Calculated properties

We ran r2SCAN ΔSCF on HSE06 geometries on an N atom (bonded to 2 Al at 1.90 to 1.96 Å and 2 Ga at 1.92 to 1.95 Å; 2.3 Å from the defect's centre; 5.9 Å into the Al0.25Ga0.75N from the interface at the N face (000-1) of Al0.25Ga0.75N) at interstitial H (charge -1; 4.6 Å into the Al0.25Ga0.75N from the interface at the N face (000-1) of Al0.25Ga0.75N) in a stack of Si₃N₄/Al₀.₂₅Ga₀.₇₅N stack with interfaces on the polar Al₀.₂₅Ga₀.₇₅N faces (remark: atoms' shifts narrowly missed their lab check; one small model of the interface) and found that its core-level N 1s binding-energy shift (relative to the mean line inside the Al0.25Ga0.75N without the defect) is -0.69 eV.

We ran r²SCAN on Al₃Sc (#221) (L1_2 structure, at 8 GPa hydrostatic pressure, uniaxial tension along [111], other stresses relaxed, stress and strain measured from the pressurized state) and found that its strain enthalpy (at 15% tensile strain) is 197.9 meV/atom, its strain enthalpy (at 17.5% tensile strain) is 253.7 meV/atom, its strain enthalpy (at 20% tensile strain) is 311.3 meV/atom, its strain enthalpy (at 22.5% tensile strain) is 369.4 meV/atom, its strain enthalpy (at 25% tensile strain) is 427.5 meV/atom and its strain enthalpy (at 27.5% tensile strain) is 485.7 meV/atom.

We ran HSE06 on r2SCAN geometries on an O atom (of a hydroxyl; neighbours In at 2.21 Å (which has 5 O), In at 2.24 Å (6 O), In at 2.25 Å (6 O); H at 0.970 Å; 0.97 Å from the defect) at an O vacancy holding two H (charge +2; as one H on metal and a hydroxyl; the missing O was bonded to 3 In and 1 Ga; nearest metals In at 2.1 Å, Ga at 2.2 Å, In at 2.2 Å, In at 2.5 Å and In at 3.4 Å) in amorphous In-Ga oxide (In:Ga = 3:1) (remark: such values missed their lab check; a learned potential made the glass) and found that its quadrupole coupling C_Q of ¹⁷O is -6.21 MHz and its field-gradient asymmetry η is 0.42.

When InGaZnO₄ (R3m) with [Ta_In] = 4.9×10²⁰ cm⁻³ (4% of all In sites) (Ga and Zn segregated into different layers, q = 0 dopants in a periodic supercell, cell fixed at the host r2SCAN lattice, dopant site 3m) is calculated with r²SCAN (remark: not checked against measurements), the mean nearest-neighbor distance of Ta is 2.017 Å, the shortest nearest-neighbor distance of Ta is 1.986 Å, the longest nearest-neighbor distance of Ta is 2.047 Å, the displacement of Ta from the lattice site is 0.08 Å and the mean nearest-neighbor distance of the replaced atom in the undoped host is 2.188 Å.

We ran r2SCAN+rVV10 on a gain peak (mostly the antisymmetric C-H stretch of CH3 bonded to Si) in the infrared difference spectrum (after less before, reacting groups only, field normal to the surface, 20 cm-1 line width) of the step SiMe3Cl → SiMe3* + Cl* on clean TiN(100) (cell covering 1.2 square nanometres) (remark: such values missed their lab check in r2SCAN+rVV10; the product may have lower forms) and found that its harmonic wavenumber is 3072 cm-1.

When the dissociation of adsorbed H₂O into adsorbed OH and H on CH₂CHCH₂-precovered Rh(211) (2.8 CH₂CHCH₂ per nm²) (1.07 nm² of surface per periodic cell) is calculated with harmonic transition-state theory on RPBE//rev-vdW-DF2 (remark: any barrier to entering the layer is left out), the log10 of the reaction probability per collision from the gas (300 °C, if the layer doesn't block it) is -9.5.

We ran PBE0-D3(BJ)//ωB97X-D3(BJ) on the protonolysis reaction Ga(CH₃)₃ + (CH₃)₃CNH₂ → Ga((CH₃)₃CNH)(CH₃)₂ + CH₄ in the gas phase and found that its reaction enthalpy at 298 K is -62.4 kJ/mol.

We ran r2SCAN with a full core hole on an O atom (neighbours In at 2.19 Å (which has 6 O), In at 2.20 Å (5 O), In at 2.25 Å (6 O), In at 2.30 Å (6 O); 2.02 Å from the defect) at an O vacancy (charge +2; the missing O was bonded to 2 In and 2 Ga; nearest metals Ga at 2.3 Å, Ga at 2.3 Å, In at 2.4 Å, In at 2.4 Å and In at 3.6 Å) in a-InGaO (In:Ga = 2:1) (broadening of 1 eV, energy axis shifted so the ZnO peak matches experiment) (remark: such values missed their lab check; a learned potential made the glass) and found that its onset of the O K-edge absorption (where the cross-section reaches 0.25 Mb) is 531.35 eV, its centroid of the O K-edge absorption (over 528 to 548 eV) is 537.92 eV, its peak energy of the O K-edge absorption (1st of 2 peaks) is 533.2 eV and its peak energy of the O K-edge absorption (2nd of 2 peaks) is 537.9 eV.

We ran ωB97X-D3(BJ) on the transition state of the gas-phase oxidative addition Ir(Me-amd)(CO) + CH4 → IrH(Me-amd)(CH3)(CO) (singlet path, step 2 of 2; Me-amd: N,N'-dimethylacetamidinate) and found that its magnitude of the imaginary frequency is 625 cm-1 and its total Hirshfeld charge on the first reactant's atoms is -0.04 e.

We ran r²SCAN on one C atom captured by the Hf monovacancy in HfB₂ (#191) (remark: not checked against measurements) and found that its log10 of the vacancies per host atom needed to trap half of the C (100 °C) is -17.5, its log10 of the vacancies per host atom needed to trap half of the C (400 °C) is -10.4 and its log10 of the vacancies per host atom needed to trap half of the C (800 °C) is -7.1.

When the S(O)₂(OH)(OOH) + GeH(SiH₃)₃ reaction yielding H₂SO₄ + GeH(SiH₃)₂(OSiH₃) in water (non-ionized species at 1 mol·L⁻¹ in pure water, solvent not modeled explicitly) is calculated with DLPNO-CCSD(T)/CBS//B3LYP-D4 plus ωB97M-V/SMD solvation (remark: checked against only a few measurements), the Gibbs energy of reaction at 25 °C is -435.5 kJ/mol.

We ran ωB97X-D3(BJ) on gaseous S(OH)(OtBu) (name: (tert-butoxo)(hydroxo)sulfur) and found that its zero-point energy is 3.876 eV.

When the gas-phase dissociation Te(SMe)2⁺ → Te(SMe) + SMe⁺ (rearranged) is calculated with ωB97M-V//ωB97X-D3(BJ) (remark: not checked against measurements), the dissociation energy at 0 K is 2.04 eV.

We ran r2SCAN ΔSCF on an Al atom (bonded to 8 Ti at 2.63 to 2.84 Å and 1 Nb at 2.65 Å; bonded to the added Nb; 0.3 Å into the electrode from the electrode's outer plane) at Nb on Hf's site (2.2 Å into the monoclinic HfO2(001) from the electrode's outer plane) in a stack of monoclinic HfO2(001) between Ti3AlC(001) electrodes (remark: atoms' shifts narrowly missed their lab check; one small model of the interface; the stack's own moments are left out) and found that its core-level Al 2p binding energy (from the Fermi level, calibrated to one measured line) is 71.32 eV.

When a pair made of Li substituting for Zn and N substituting for O in InGaZnO₄ (#10) (ordered cation arrangement, O site bonded to 2 Ga and 2 Zn at 2.03 Å on average, net magnetization 1 μB (q = -1), 0 μB (q = -2)) is calculated with HSE06 + one-dimensional multiphonon theory (remark: the pair isn't bound at some charges; depends on where the coupling is taken; such values missed their lab check badly, and real capture can be far faster), the direct multiphonon capture cross-section at 300 K (electron capture at charge -1) is 1.3e-22 cm², the direct multiphonon capture cross-section at 450 K (electron capture at charge -1) is 5.9e-21 cm², the direct multiphonon capture coefficient at 300 K (electron capture at charge -1) is 3e-15 cm³/s and the activation energy of the capture cross-section near 300 K (electron capture at charge -1) is 0.29 eV.

We ran r2SCAN-D4//ωB97X-D3(BJ) on the gas-phase ion-pair formation e⁻ + CoH(cod) → Co(cod)⁺ + H⁻ + e⁻ (cod: 1,5-cyclooctadiene) (remark: not checked against measurements; a ground state's spin is unsure) and found that its thermochemical threshold energy at 0 K is 7.46 eV.

When a C atom (bonded to 3 H and N; one of 4 alike) of intact adsorbed Hf(NEtMe)4 on clean (100) surface of silicon with p(2×2) ordering of buckled dimers (at a coverage of 0.42/nm²) is calculated with r2SCAN ΔSCF on r2SCAN+rVV10 geometries (remark: its lab check passed, but had no case like this), the core-level C 1s binding energy (from the vacuum level of the adsorbate-free surface, calibrated to one measured line) is 290.89 eV.

We ran rev-vdW-DF2 on the transition state for diffusion of O into the Si-terminated C49-TiSi2(021) surface (axes a < c < b, the most weakly bound atom of an adsorbed layer of 4.9 O atoms/nm² (4 per cell), with the others left on the surface, between its most stable site on the surface and that up to 2.37 Å deep) (remark: the real surface would probably be partly covered by its own adatoms) and found that its largest displacement of a host atom (in the cell, from all its O atoms together) is 1.09 Å and its strain energy of the host lattice (in the cell, from all its O atoms together) is 3.55 eV.

We ran r2SCAN on HSE06 geometries on Hf on Al's site next to Zr on Al's site in alpha-Al2O3 (R-3c) (charge +1, spin 1/2, about C3 symmetry, nucleus: Zr with 6 O at 2.02 to 2.18 Å, part of the defect and with the most spin) (remark: not checked against measurements) and found that its quadrupole coupling eQVzz/h of ⁹¹Zr is -16.6 MHz.

When amorphous indium gallium oxide (1:2 In:Ga) with one O replaced by Cl (Ga–O bond distances of 1.87, 1.88 and 2.04 Å at this oxygen site before the defect is introduced) is calculated with r²SCAN (remark: a learned potential made the glass; not checked against measurements; one site in one model), the Fermi level, counted upwards from the conduction band minimum, at which the ion takes two electrons and parts into a neutral O vacancy and a distant ion (charge +1) is 0.82 eV.

We ran r²SCAN on a suspended (0001)-oriented film, 1.28 nm in thickness, of WC (#187) (9 atomic layers, W-terminated on both sides, ordered Cl adlayer of 6.8 atoms/nm² on the top surface, T = 300 K, transport along [112̄0], projected onto atomic spheres) (remark: the adsorbed atoms are so close that they probably repel and overlap) and found that its share of the ballistic conductance (on the adsorbed Cl) is 1.1 %, its share of the ballistic conductance (layer 1 from the top, W) is 26.7 %, its share of the ballistic conductance (layer 2 from the top, C) is 1.0 %, its share of the ballistic conductance (layer 3 from the top, W) is 12.9 %, its share of the ballistic conductance (layer 4 from the top, C) is 0.2 % and its share of the ballistic conductance (layer 5 from the top, W) is 13.3 %.

We ran r2SCAN+rVV10 with PBEsol's Born charges and ε∞ on (B, N)-codoped rock-salt MgO (2 B replacing Mg, 2 N replacing O, 16 formula units) (lowest arrangement found, stress-free, space group Cc, pseudocubic axes a ≤ b ≤ c, single domain at 0 K and fixed strain) (remark: not checked against measurements; the rock-salt cell is probably only metastable; r2SCAN+rVV10 misses the rise in permittivity seen in real (Be,Mg)O films) and found that its permittivity between fields of ±1 MV/cm (along c) is 10.4, its polarization induced by 1 MV/cm (along c, in the stiffer sense) is 0.83 μC/cm², its energy density stored at 1 MV/cm (along c, in the stiffer sense) is 0.41 J/cm³, its polarization induced by 1 MV/cm (along c, in the softer sense) is 0.83 μC/cm² and its energy density stored at 1 MV/cm (along c, in the softer sense) is 0.42 J/cm³.

We ran PBEsol (partly with r2SCAN force constants) + T-matrix and Boltzmann transport on interstitial Cl in cubic BAs (F-43m) (charge +1, no free-carrier scattering, 1e20 defects/cm³) (remark: the same calculation in r2SCAN missed its lab check on dopants that give free carriers; from a small supercell, whose images affect the defect strongly; rough, as an atom is too loosely held to be harmonic) and found that its mean phonon-defect scattering rate (1.5 THz) is 7.9 ns⁻¹, its mean phonon-defect scattering rate (2 THz) is 8.0 ns⁻¹, its mean phonon-defect scattering rate (3 THz) is 8.1 ns⁻¹, its mean phonon-defect scattering rate (4 THz) is 67 ns⁻¹, its mean phonon-defect scattering rate (6 THz) is 65 ns⁻¹ and its mean phonon-defect scattering rate (8 THz) is 64 ns⁻¹.

We ran HSE06 on a pair made of N substituting for O and H in an interstitial position in beta-Ga₂O₃ (3-fold Ga-coordinated O site, mean distance 1.87 Å, total magnetic moment 0 μB for q = +2 and 1 μB for q = +1, metastable configuration for q = +1) (remark: a lower electronic state was found; one charge is never the lowest (negative U); the pair isn't bound at some charges; the host also self-traps holes; from an extrapolated curve; such barriers missed their lab check, and real ones can be far lower) and found that its Marcus capture barrier (hole capture at charge +1) is 0.25 eV.